At the r2SCAN level, Ca2PdAs (#11) shows a R at λ = 450 nm of 40 %, a R at λ = 550 nm of 45 %, a R at λ = 633 nm of 40 % and a R at λ = 650 nm of 40 %.
According to r2SCAN, Pt3Zn3Ga (R-3m) has a R at λ = 450 nm of 45 %, a R at λ = 550 nm of 59 %, a R at λ = 633 nm of 70 % and a R at λ = 650 nm of 71 %.
At the r2SCAN level, Eu3Rh4Al12 (#194) shows a R at λ = 450 nm of 50 %, a R at λ = 550 nm of 46 %, a R at λ = 633 nm of 45 % and a R at λ = 650 nm of 45 %.
According to r2SCAN, Ca2LaMg (P4mm) has a R at λ = 450 nm of 56 %, a R at λ = 550 nm of 61 %, a R at λ = 633 nm of 67 % and a R at λ = 650 nm of 67 %.
At the r2SCAN level, Cu3Ge (#139) shows a R at λ = 450 nm of 59 %, a R at λ = 550 nm of 63 %, a R at λ = 633 nm of 76 % and a R at λ = 650 nm of 77 %.
At the r2SCAN level, Rb3Pb4F12 (Im-3) shows a R at λ = 450 nm of 5 %, a R at λ = 550 nm of 3 %, a R at λ = 633 nm of 2 % and a R at λ = 650 nm of 2 %.
According to r²SCAN+U, KCr2O4 (#10) has a R at λ = 450 nm of 12 %, a R at λ = 550 nm of 9 %, a R at λ = 633 nm of 7 % and a R at λ = 650 nm of 8 %.
At the r2SCAN level, VCrPt2 (#123) shows a R at λ = 450 nm of 62 %, a R at λ = 550 nm of 58 %, a R at λ = 633 nm of 55 % and a R at λ = 650 nm of 54 %.
According to r2SCAN, Pd3AuSb (C2/c) has a R at λ = 450 nm of 48 %, a R at λ = 550 nm of 55 %, a R at λ = 633 nm of 59 % and a R at λ = 650 nm of 60 %.
At the r2SCAN level, Zr2Rh5Ge (Pbam) shows a R at λ = 450 nm of 55 %, a R at λ = 550 nm of 54 %, a R at λ = 633 nm of 55 % and a R at λ = 650 nm of 55 %.
According to r2SCAN, HfTa5B4 (P4/m) has a R at λ = 450 nm of 50 %, a R at λ = 550 nm of 52 %, a R at λ = 633 nm of 49 % and a R at λ = 650 nm of 48 %.
At the r2SCAN level, Mn2Co4GaAl (P4/mmm) shows a R at λ = 450 nm of 56 %, a R at λ = 550 nm of 48 %, a R at λ = 633 nm of 45 % and a R at λ = 650 nm of 45 %.
At the r2SCAN level, WRu3 (#139) shows a R at λ = 450 nm of 64 %, a R at λ = 550 nm of 68 %, a R at λ = 633 nm of 70 % and a R at λ = 650 nm of 70 %.
At the r²SCAN+rVV10 level, Sr2LaIn2Sb4 (#12) shows a R at λ = 450 nm of 47 %, a R at λ = 550 nm of 41 %, a R at λ = 633 nm of 41 % and a R at λ = 650 nm of 41 %.
At the r2SCAN level, Pd4Ag3Bi (#139) shows a R at λ = 450 nm of 57 %, a R at λ = 550 nm of 57 %, a R at λ = 633 nm of 60 % and a R at λ = 650 nm of 61 %.
According to r2SCAN, Ca2NiRhSn4 (Amm2) has a R at λ = 450 nm of 48 %, a R at λ = 550 nm of 47 %, a R at λ = 633 nm of 48 % and a R at λ = 650 nm of 48 %.